DFT results

Compound	Space group	System	Theory	Remark	Result	experimental value
C4H6N4O4	R-3	-	r2SCAN+D3(BJ)	without LO-TO splitting	highest zone-center phonon frequency 3532 cm⁻¹	-
BiAu2Pt2Ba2AsSb2	Pm	-	TPSS	doubtful: it includes the strain energy of another functional's geometry	formation energy -0.67 eV per atom	-
Ne	Im-3m	-	DFT (LDA)	-	mean electron effective mass 0.73 electron masses	Ne (solid, Fm-3m): electron mass = 0.5 m_e (from Wannier series of Xe impurity, impurity exciton spectra)
Ni2MnNb	I4/mmm	spin spiral with a rotation angle of 120°	DFT-HSE06	doubtful	energy relative to the parallel start 218.0 meV per Mn atom	-